Simulation summary

compound  system  theory  remark  energy change on ligand uptake [eV]
(11-20) surface of α-AlF3  reaction Al(Me2amd)2* + F* + H(Me2amd)(g) → Al(Me2amd)3* + HF(g) (Me2amd = N,N'-dimethylacetamidinate) at a top Al atom (originally bonded to 5 F), A = 1.39 nm² per surface cell  ωB97M-V//r2SCAN+rVV10  not checked against measurements; a state may be metastable  1.41
fluorinated (-111) surface of monoclinic HfO2 with 18.3 F atoms per nm²  reaction HfH* + F* + H2(g) → HfH2* + HF(g) at a top Hf atom (originally bonded to 6 F; already out on the surface, 6.3 Å from its lattice site), restructured surface, 1.31 nm² supercell  ωB97M-V//r2SCAN+rVV10  not checked against measurements; includes a rearrangement of the surface; the surface has many rebuilt forms, and lower ones may exist; the surface is metastable, as it has a lower form  1.90
non-crystalline ZrF4  reaction Zr(NMe2)2* + F* + Ga(NMe2)3(g) → Zr(NMe2)3* + GaF(NMe2)2(g) at a top Zr atom (originally bonded to 6 F), A = 1.39 nm² per surface cell  ωB97M-V//r2SCAN+rVV10  not checked against measurements; a state may be metastable; one site of one small amorphous model  0.60